DFT results

compound, symmetry, case, functional, average nearest-neighbor outward relaxation at the defect site [angstrom], largest displacement magnitude among host-lattice atoms [angstrom]
In5GaN6, P3m1, "neutral In-site vacancy (site 2 of 5), 36-atom simulation cell", DFT-PBE, 0.236, 0.271
InGaAlP3, Imm2, "neutral P vacancy (next to 2 Al and 2 Ga), 30-atom cell", DFT-PBE, -0.139, 0.268
ordered MgSn0.5Si0.5N2, I-4, "neutral Mg-site vacancy (site 2 of 2), 32-atom simulation cell", DFT (LDA), 0.179, 0.180
Mg2ZnO3, P-3m1, "neutral O-site vacancy (next to 3 Mg and 3 Zn), 24-atom simulation cell", DFT-PBEsol, -0.041, 0.142
ordered MoS0.5Te1.5, P3m1, "neutral Mo-site vacancy (next to 3 S and 3 Te), 24-atom simulation cell", rev-vdW-DF2, -0.025, 0.159
YScGaN3, P3m1, "neutral Y-on-Ga antisite, 24-atom cell", DFT-PBEsol, 0.086, 0.100
ordered In0.5Al0.5P0.5As0.5, R3m, "neutral In-site vacancy, 28-atom simulation cell", DFT-PBE, -0.358, 0.534
AgCu3As4S4, Pm, "neutral As-site vacancy (site 2 of 4), 24-atom simulation cell", DFT-PBEsol, -0.113, 0.644